{"compound": "ALD surface step NH3* + O* → NH2* + OH* on Ru(0001) with 11.8 nm⁻² of preadsorbed O", "system": "surface cell area 1.02 nm²", "method": "rev-vdW-DF2", "remark": "not checked against measurements", "surface reaction energy ΔE, each adsorbate in its own cell [eV]": 0.93}
{"compound": "Si(100)-(2×1), with one H on each dimer atom", "system": "etch step H(g) → H (on the site's own Si), with the surface's Ge-Si parted (the first reaction of H• near the Si-Si dimer bond of (*Ge)(*Si)(*SiH)SiH; Ge in place of one of the site's Si neighbours), 1.18 nm² cell", "method": "r²SCAN+rVV10", "remark": "not checked against measurements", "ΔE_rxn (separated reactants → product) [eV]": -1.13}
{"compound": "decomposition of adsorbed Mo(CO)6 to adsorbed Mo(CO)5 and adsorbed CO on the Mo(110) surface", "method": "optB88-vdW//rev-vdW-DF2", "remark": "this method puts whole depositions too far uphill", "surface reaction energy ΔE, each adsorbate in its own cell [eV]": -1.05}
{"compound": "elementary step Nb(CH3)Cl* + * → NbCl* + CH3* on Si-terminated NbSi2(10-12)", "method": "RPBE//rev-vdW-DF2", "remark": "this method puts whole depositions too far uphill", "surface reaction energy ΔE, each adsorbate in its own cell [eV]": -0.64}
{"compound": "amorphous-phase CaMgSi2O6", "system": "reaction Si-O + H2O → Si-OH + H-O of one molecule with one Si-O bond, for a representative 1.59 Å bond between the Si under attack (bound to 4 O) and the leaving-group O (bound to 1 Si and 2 Ca, at 129° and 130° to the bond)", "method": "rev-vdW-DF2 on r²SCAN+rVV10 geometries", "remark": "the same calculation in r2SCAN+rVV10 missed its lab check on reaction energies; a learned potential made the glass; other bonds change too; the search is unsure in glasses with a metal; the attacked bond doesn't fully break", "net reaction energy E_rxn (reference: molecule in vacuum and empty glass matrix, negative values favorable) [eV]": 0.51}
{"compound": "the reaction cyclo[CH(O)CHCHCHCH]* → cyclo[CCHCH(O)CHCH]* + H* on Ir(211)", "method": "rev-vdW-DF2", "remark": "not checked against measurements", "surface reaction energy ΔE, each adsorbate in its own cell [eV]": 0.39}
{"compound": "Cu2O(100) with 5.6 bridging OH per nm² (a model of copper's native oxide)", "system": "reaction O-H* + HfCl4 → O-HfCl3* + HCl at a full inhibitor layer of butylphosphonic acid (bound by BuPO3H2 + OH* → PC4H10O3* + H2O; 5.6 per nm²), less one molecule per cell,, 1.43 nm² cell", "method": "HSE06-D3(BJ)//r²SCAN+rVV10", "remark": "not checked against measurements; the reference layer relaxed to a lower form", "reaction energy from the separated reactants to the separated products [eV]": -0.07}
{"compound": "amorphous SiO2 with 4.1 OH per 100 Å² of surface", "system": "reaction [C7H17NO2Si]H* + Ru(EtCp)2 → [C7H17NO2Si]Ru(EtCp)* + EtCpH (Ru(EtCp)2 = bis(ethylcyclopentadienyl)ruthenium) at a full inhibitor layer of (3-aminopropyl)triethoxysilane (bound by APTES + H* → SiC7H18NO2* + C2H6O; 1.4 per nm²), 1.45 nm² supercell", "method": "ωB97M-V//r²SCAN+rVV10", "remark": "not checked against measurements; one patch of a glass that a learned potential made; the separated products may be too high; the slab has a lower form", "reaction energy from the separated reactants to the separated products [eV]": 2.68}